β-Si3N4(0001) with 6.0 NH2 and 6.0 NH per nm², band of the Si-N stretch of NH2 bonded to Si (the higher in wavenumber of 2 such; 2 modes per cell) at the reacting site after the step N-H* + Hf(NEtMe)4 → N-Hf(NEtMe)3* + HNEtMe, 1.5 nm² cell / r2SCAN+rVV10 (remark: not checked against measurements; the product may have lower forms) / out-of-plane IR intensity per cell 15 km/mol
Ru(0001), with a quarter layer of O in hcp hollows (2×2), band of the C-H stretch of CH2 bonded to C and Ru (the lower in wavenumber of 2 such; one mode per cell) at the reacting site after the step Pt(MeCp)Me3 → C9H15Pt* + H* (Pt(MeCp)Me3 dissociates at a C-H bond of the ring's methyl), slab model with a cell area of 1.0 nm² / rev-vdW-DF2 (remark: not checked against measurements; the product may have lower forms) / out-of-plane IR intensity per cell 0.1 km/mol
a-SiO2 (4.1 OH/nm²), band of the antisymmetric C-H stretch of CH3 bonded to N (mixed with the antisymmetric C-H stretch of CH3 bonded to C; the higher in wavenumber of 2 such; 2 modes per cell) at the reacting site before the step (O)2Hf(NEtMe)2* + H2O → (O)2Hf(NEtMe)(OH)* + HNEtMe (earlier: Hf(NEtMe)4 binds at O-H and loses NEtMe as HNEtMe, then the grafted group loses NEtMe as HNEtMe to another O-H), slab model with a cell area of 1.5 nm² / rev-vdW-DF2 (remark: not checked against measurements; one small patch, and a learned potential made the glass) / out-of-plane IR intensity per cell 5.9 km/mol
a-Al2O3 (7.2 OH/nm²), band of the bend of OH bonded to two Al (the 4th highest in wavenumber of 4 such; one mode per cell) at the reacting site after the step O-H* + HfCl4 → O-HfCl3* + HCl, slab model with a cell area of 1.1 nm² / GGA-PBEsol (remark: not checked against measurements; one small patch, and a learned potential made the glass; other bonds also changed, which the equation doesn't show; the product may have lower forms; rough, from few k-points) / IIR per cell (in-plane, x + y) 120 km/mol
hydroxylated m-HfO2(-111) surface (OH coverage: 2.3 nm⁻² terminal, 2.3 nm⁻² bridging), band of the antisymmetric Hf-O stretch of O bonded to three Hf and Mo (mixed with the Hf-O stretch of OH bonded to two Hf; the higher in wavenumber of 2 such; one mode per cell) at the reacting site after the step O-H* + MoF6 → O-MoF5* + HF, slab model with a cell area of 1.3 nm² / GGA-PBEsol (remark: not checked against measurements; other bonds also changed, which the equation doesn't show; the product may have lower forms; less sure, as it couples to atoms that were held) / out-of-plane IR intensity per cell 9.6 km/mol
Si(100)-(2×1) with 0.5 ML OH and 0.5 ML H (one of each on every dimer, OH all on one side of the row), band of the antisymmetric deformation of CH3 bonded to Si (6 modes per cell) at the reacting site after the step O-H* + SiMe3(NMe2) → O-SiMe3* + HNMe2, slab model with a cell area of 1.2 nm² / rev-vdW-DF2 (remark: not checked against measurements; the product may have lower forms) / out-of-plane IR intensity per cell 6.4 km/mol
clean (110) surface of molybdenum, band of the bend of CH bonded to two C and Mo (mixed with the C-C stretch of CH bonded to two C and Mo; the highest in wavenumber of 6 such; one mode per cell) at the reacting site after the step aniline → NHPh* + H* (aniline dissociates at a bond to H), slab model with a cell area of 1.1 nm² / r2SCAN+rVV10 (remark: not checked against measurements; the product may have lower forms) / out-of-plane IR intensity per cell 0.0 km/mol
clean (111) surface of iridium, band of the Mo-Cl stretch of Cl bonded to Mo (one mode per cell) at the reacting site after the step MoOCl4 → MoOCl3* + Cl*, slab model with a cell area of 1.0 nm² / r2SCAN+rVV10 (remark: not checked against measurements; the product may have lower forms) / out-of-plane IR intensity per cell 24 km/mol
clean (111) surface of rhodium, band of the skeletal bend at Mo bonded to five F and three Rh (mixed with the skeletal bend at Rh bonded to F and 9 Rh; skeletal bend at Rh bonded to F, Mo and 9 Rh; the lower in wavenumber of 2 such; one mode per cell) at the reacting site after the step MoF6 → MoF5* + F*, slab model with a cell area of 1.0 nm² / GGA-PBEsol (remark: not checked against measurements; the product may have lower forms) / out-of-plane IR intensity per cell 0.0 km/mol
a-InGaZnO4 (6.9 OH/nm²), band of the umbrella of CH3 bonded to Al (2 modes per cell) at the reacting site before the step O-H* + O-AlMe2* → (O)2AlMe* + CH4 (earlier: AlMe3 monomer binds at O-H and loses Me as CH4), slab model with a cell area of 1.2 nm² / GGA-PBEsol (remark: not checked against measurements; one small patch, and a learned potential made the glass) / out-of-plane IR intensity per cell 8.5 km/mol
AlN(10-10), with one NH2 on each top Al and one H on each top N, band of the N-H stretch of hydrogen-bonded NH bonded to three Al (one mode per cell) at the reacting site after the step N-H* + N-Hf(NH2)3* → (N)2Hf(NH2)2* + NH3 (earlier: HfCl4 binds at N-H and loses Cl as HCl, then NH3 replaces the grafted group's Cl with NH2, releasing HCl (three times)), 0.9 nm² cell / GGA-PBEsol (remark: not checked against measurements; the product may have lower forms; rough, from few k-points) / IIR per cell (in-plane, x + y) 650 km/mol
clean (0001) surface of cobalt, band of the C-H stretch of CH bonded to two C and Co (2 modes per cell) at the reacting site after the step aniline → NHPh* + H* (aniline dissociates at a bond to H), slab model with a cell area of 0.8 nm² / GGA-PBEsol (remark: not checked against measurements; the product may have lower forms) / out-of-plane IR intensity per cell 0.5 km/mol